formula; symmetry; system; theory; remark; result
Li6VCl8; Fm-3m; -; GGA-PBEsol; -; magnetic moment 0.20 μB per atom
H4MnO2BrCl; Cm; -; r²SCAN; not the ground state; magnetic moment 0.56 μB per atom
ordered Sn₁.₅Si₁.₅N₄; Pm; B substitutional on Si (BSi) (site 1 of 3), 1 out of 6; optB86b-vdW; -; "net spin moment of the cell 0.999 μB; largest spin moment on one atom 0.190 μB"
Ga₂AlAs₃; Imm2; neutral vacant Ga site (VGa), vs. pure elements, 30 atoms/cell; BLYP; doubtful: it includes the strain energy of another functional's geometry; formation energy 3.12 eV
Ni3Ti-type HfPd₃; -; Ta substitutional on Hf (TaHf) (site 1 of 2), Ta doping level: 25%; GGA-PBE; -; density of states within about 0.4 eV of the Fermi level 0.307 states/eV per atom
ordered Si₀.₅Ge₀.₃Sn₀.₂; Imm2; -; GGA-PBE; doubtful: it includes the strain energy of another functional's geometry; formation energy 0.10 eV per atom
Cu₂Al₅; P1̄; (010) facet, 17.0 Å thick layer; LDA; -; "mean distance to the nearest neighbour 2.550 Å; distance between the film's outermost nuclei 16.18 Å; shortest distance between two atoms 2.518 Å"
TaCrMoC₃; P3m1; B substitutional on C (BC) (next to 3 Cr and 3 Mo), +1% biaxial strain in the (0001) plane, 1/12 doping; GGA-PBE; -; substitution energy -0.38 eV
Mg₃Li₂Au; P3̄m1; (101̄0) facet, 16.1 Å thick layer; SevenNet-0 (machine-learned potential); -; surface energy 0.59 J/m²
Pd₂Ni₃; -; (100)-oriented slab, ~7 Å slab cut parallel to {211} of the cubic parent structure, with Au occupying the outermost Pd sites; WC; -; "density of states within about 0.2 eV of the Fermi level 1.629 states/eV per atom; spin polarisation near the Fermi level -78.33 %; largest spin moment on one atom 0.759 μB"
W₆Cr₇; R3̄m; -; r²SCAN; doubtful: it includes the strain energy of another functional's geometry; formation energy 0.23 eV per atom
purple plague (AuAl2); Fm-3m; -; WC; -; "density of states within about 0.2 eV of the Fermi level 0.306 states/eV per atom; mean Fermi velocity 10.90 10⁵ m/s"